| crystal | space group | theory | result |
|---|---|---|---|
| tetragonal MnRh₃Ir₁₂ | P4/mmm | r2SCAN | magnitude of the Mn spin magnetic moment with spin-orbit coupling 3.40 μB |
| hexagonal TiTa₃Se₆ | P6₃22 | r2SCAN | magnitude of the Ti spin magnetic moment with spin-orbit coupling 0.91 μB; total ms (with SOC) 1.05 μB per formula unit |